Simulation summary

| Crystal | Space group | Method | Volume [Å³/atom] |
|---|---|---|---|
| K3Na2Co2F12 | Cm | r²SCAN+U | 14 |
| Cs₄BSe₂I₃ | P4/mmm | r2SCAN | 46 |
| GaHfTe | P4/nmm | PBE | 22 |
| CaIrF₇ | C2/m | PBE | 16 |
| Ac₃HfAs₅ | P6₃/m | r2SCAN | 26 |
| Na₂AuBi | Cmme | r²SCAN+rVV10 | 27 |
| Li₂Y₂MoO₅ | P1̄ | r2SCAN | 11 |
| PtSeI | P2₁/m | r²SCAN+D4 | 29 |
| TlNbSe₃ | Cmc2₁ | r2SCAN | 28 |
| Cs2NaMn3F12 | C2/m | PBE | 18 |
| Sc2CoCuGa2 | P21/m | PBE | 16 |
| Rb2SbCl6 | Fm-3m | r²SCAN+rVV10 | 28 |